compound  space group  theory  formation energy per atom [eV atom⁻¹]
Al2BeGeN4  Pmn21  DFT-r2SCAN  -1.18
Ba3GeO  Pm-3m  r²SCAN+rVV10  -1.53